First-principles data

* PdNi5Se8 (space group I-4m2), neutral Se vacancy (next to 4 Ni), 28-atom cell, from the pure elements: PET-OMat-S (machine-learned potential) E_f 1.69 eV
* LuLaO2 (space group R-3m), V_O (q = 0) center, 28-atom cell, from the pure elements: HSE06 hybrid DFT (remark: doubtful: it includes the strain energy of another functional's geometry) E_f 6.26 eV
* Ti10Ga3As3 (space group P-62m), Ga_Ti (q = 0) center (next to 3 As, 3 Ga and 2 Ti), 48-atom cell, from the pure elements: HSE06 hybrid DFT (remark: doubtful: it includes the strain energy of another functional's geometry) E_f 1.79 eV
* Ga4Al3As6Sb (space group Cm), V_Al (q = 0) center (site 1 of 3), 56-atom cell, from the pure elements: DFT (PBEsol) (remark: doubtful) E_f 2.65 eV